DFT results

Q: What does PET-OMat-S (machine-learned potential) give for In4GaAs5 (Imm2)?
A: The V/N is 28.4 A^3/atom.